Simulation summary

Task: estimate the optB86b-vdW on r²SCAN geometries result for vacancy-mediated Bi diffusion in tungsten semicarbide in P-31m (on W's site, paired with a vacancy of W, rich limits set by the pure elements or spontaneous vacancies, ignoring other compounds) (remark: the same calculation in r2SCAN missed its lab check; diffusion in real samples may be far faster).
Answer: activation energy of diffusion with equilibrium vacancies, W-rich 3.64 eV and activation energy of diffusion with equilibrium vacancies, C-rich 3.56 eV

Task: estimate the DFT-r2SCAN result for HfB2 in P6/mmm (AlB2-type structure, in shear on (10-10) along [-12-10], other stresses relaxed).
Answer: stored elastic energy under 1.4% shear deformation 1.7 meV atom⁻¹, stored elastic energy under 3.5% shear deformation 10.5 meV atom⁻¹, stored elastic energy under 7% shear deformation 41.7 meV atom⁻¹, stored elastic energy under 10.5% shear deformation 92.4 meV atom⁻¹, stored elastic energy under 14% shear deformation 159.9 meV atom⁻¹ and stored elastic energy under 17.5% shear deformation 239.6 meV atom⁻¹

Q: What does DD-PBE0 on HSE06 geometries give for La(Al)–Si(Al) in α-aluminum oxide (charge 0, spin 1/2, about C1 symmetry, nucleus: Al with 6 O at 1.71 to 2.05 Å, 3.91 Å from the atom with the most spin) (remark: this charge is never the stable one)?
A: The ²⁷Al nuclear quadrupole coupling constant (NQCC) is -14.5 MHz and the Voronoi spin population of the atom is 0.009 electrons.

Task: estimate the CCSD(T)//PBE0-D3(BJ) result for the gas-phase reaction CrCp2 + H2O → CrCp(OH) + CpH (remark: not checked against measurements; a ground state's spin is unsure; the program warned about an electronic state).
Answer: 298 K reaction enthalpy 123.1 kJ/mol

Task: estimate the PBE0-D3(BJ) on r²SCAN+rVV10 geometries result for the reaction Si-O + NH3 → Si-NH2 + H-O of one molecule with one Si-O bond in a-HfSiO4 (at one 1.59 Å bond picked for a low transition state, with the attacked Si bonded to 4 O, and the leaving O to 1 Si and 1 Hf at an angle of 117° to the bond) (remark: barely checked against measurements; a learned potential made the glass; other bonds change too; probably about 0.2 eV too low, to judge by coupled cluster on molecules; the search is unsure in glasses with a metal; the attacked bond doesn't fully break).
Answer: energy of the activated complex relative to the free gas and the bare glass -0.10 eV

Task: estimate the rev-vdW-DF2 result for an ordered monolayer of the silanetriol C12H28O3Si (O-H* + R-Si(OH)3 → O-Si(OH)2R* + H2O, R = dodecyl) on hydroxylated monoclinic ZrO2(-111), with 4.5 bridging OH per nm² (remark: this kind of calculation missed its lab check; the silanes aren't cross-linked; at one density or more, includes a rearrangement of the surface; at one density or more, protons moved, so the layer isn't quite the equation's product).
Answer: packing density with the lower energy per molecule (2.25 vs. 4.51) 2.25 molecules/nm²

Task: estimate the PBEsol on r²SCAN geometries result for Ti diffusion via vacancies in titanium disilicide in Cmcm (self-diffusion, axes a < c < b) (remark: not checked against measurements; an upper bound; activation energies built on it missed their lab check).
Answer: migration barrier within the (010) plane 5.72 eV and upper bound on the migration barrier for three-dimensional diffusion 6.97 eV

Task: estimate the PBEsol on r²SCAN+rVV10 geometries result for a free-standing HfO2 slab (parent phase: polar orthorhombic Pca21, orientation: (101), cation layers: 4) (polar axis c, 1×2 cell, with 1 × (O²⁻ added on the positive face and O²⁻ taken off on the negative face) per 73 Å² cell) (remark: not checked against measurements; the bare film is only metastable; it may have no barrier to the lower form; only metastable).
Answer: (E − E_bare)/N for N charge pairs placed on the film's surfaces -0.580 eV

Task: estimate the HISS result for Fe on La's site in hexagonal La2O3 in P-3m1 (net spin 6 μB at charge +1 and 5 μB at charge 0).
Answer: ΔQ (+1/0) 3.58 amu^½ Å and largest shift in atomic position between the relaxed +1 and 0 charge states 0.23 Å

Q: What does ωB97X-D3(BJ) give for gaseous Cu(NH3)⁻ (singlet, in loosely held pieces, anion of: amminecopper)?
A: The ZPE is 0.959 eV, the lowest harmonic frequency is 66 cm^-1 and the highest vibrational frequency in the harmonic approximation is 3588 cm^-1.

Task: estimate the DD-r²SCAN result for P(i) diffusion in rhombohedral perovskite LAO (path: the lowest for long-range travel, charge -1) (remark: depends on the cell's size; not checked against measurements).
Answer: activation energy for migration 1.36 eV

Q: What does r²SCAN ΔSCF on HSE06 geometries give for an O atom (bonded to 1 H at 1.03 Å and 3 In at 2.15 to 2.22 Å; bonded to the added H; 5.0 Å into the amorphous In2O3 from the interface) at N on O's site with added H (charge +6; 4.6 Å into the amorphous In2O3 from the interface) in a stack of amorphous In2O3 with an amorphous HfO2 overlayer (remark: atoms' shifts narrowly missed their lab check; one small model of the interface; includes a wider rearrangement of the stack; an unsure alignment; atoms move off their sites)?
A: The defect-induced shift in the O 1s binding energy of the same atom is 1.63 eV.

Task: estimate the DFT-r2SCAN result for Mg(Ge) in germanium-I (at the measured lattice, charge -2, Td symmetry, local vibrational mode: the only one, 3-fold degenerate) (remark: the cell may be too small).
Answer: kinetic energy distribution (KED) fraction for the Mg atom in the defect 0.74, largest single-atom fractional contribution to the mode kinetic energy among the 3 Ge neighbors 2.48 Å away from the Mg of the defect 0.06, squared amplitude of the normalized mass-weighted eigenvector on a Ge atom 2.48 Å from the defect Mg, 2nd largest of 3 such values 0.06, 3rd highest kinetic energy distribution (KED) fraction among the 3 germanium atoms 2.48 Å from the defect's magnesium 0.06 and fractional contribution to the mode kinetic energy from a Ge neighbour 2.49 Å away from the Mg of the defect 0.06

Q: What does DFT-HSE06 give for a Si vacancy with added H near the interface of pseudomorphic Si0.5Ge0.5 on Si(001) (3.4 Å into the Si from interface 1) (remark: one site in one model; not checked against measurements)?
A: The binding energy (positive if bound) relative to interstitial H 6.8 Å into the Si (Fermi level at the VBM of Si0.5Ge0.5) is 2.16 eV, the binding energy (positive if bound) relative to interstitial H 6.8 Å into the Si (Fermi level at mid-gap of Si0.5Ge0.5) is 2.27 eV and the binding energy (positive if bound) relative to interstitial H 6.8 Å into the Si (Fermi level at the CBM of Si0.5Ge0.5) is 1.54 eV.

Q: What does DFT-HSE06 give for a gallium vacancy near the interface of SiO2 with the two polar faces of Al0.25Ga0.75N (0.8 Å into the Al0.25Ga0.75N from interface 1, the metal face, (0001), of Al0.25Ga0.75N against SiO2, at a site bonded to 3 N + 1 O) (remark: one site in one model; the defect moves or rebonds away from this site; includes a wider rearrangement of the stack; not converged with the cell's size; this method missed its lab check; includes rebonding)?
A: The vertical charge transition level above the Al0.25Ga0.75N VBM (charge +3 → +2) is 3.29 eV, the E_relax after vertical transition (+3 → +2) is 1.63 eV, the vertical charge transition level above the Al0.25Ga0.75N VBM (charge +2 → +3) is -0.34 eV, the E_relax after vertical transition (+2 → +3) is 2.01 eV and the ΔQ (+3/+2) is 8.2 amu^½ Å.

Q: What does rev-vdW-DF2//r²SCAN+rVV10 give for the reaction O-Ti(NMe2)3* → O-Ti(NMe2)(NMeCH2)* + HNMe2 (hydrogen transfer between ligands; following O-H* + Ti(NMe2)4 → O-Ti(NMe2)3* + HNMe2; the grafted Ti is bonded to one O of the surface) on hydroxylated anatase TiO2(001), with 4.7 terminal OH per nm² (1.28 nm² cell) (remark: not checked against measurements; the path ends above the lowest product, and the step's own rise may be far lower; the starting surface has a lower form)?
A: The overall kinetic barrier for reaction and desorption (largest cumulative climb between any state and a later one) is 2.40 eV.